[EAM (force field)] orthorhombic FePdNi intermetallic in Ama2 (remark: doubtful: it relaxed to a cell whose proportions differ from the given one's by over 8%): Debye temperature from elastic wave velocities = 293.2 K
[DFT-HSE06] tetragonal Y2NiZn intermetallic in P4/mmm: Debye temperature from elastic wave velocities = 282.5 K
[SevenNet-l3i5 (machine-learned potential)] CaYSe2 in P4/mmm: Debye temperature from elastic wave velocities = 265.9 K
[DFT-HSE06] monoclinic Cu8AgAu intermetallic in P2/m: Debye temperature from elastic wave velocities = 268.6 K
[DFT-r2SCAN] MgSc2HfO6 in R-3: Debye temperature from elastic wave velocities = 550.0 K
[DFT-PBEsol] monoclinic Ta2Nb7 intermetallic in C2/m, at 2 GPa: Debye temperature from elastic wave velocities = 252.6 K
[DFT-r2SCAN] Nb3V2W3 in Immm: Debye temperature from elastic wave velocities = 341.2 K
[DFT-r2SCAN] orthorhombic Hf3Rh intermetallic in Cmcm, on the lattice of Ti3Rh: Debye temperature from elastic wave velocities = 306.1 K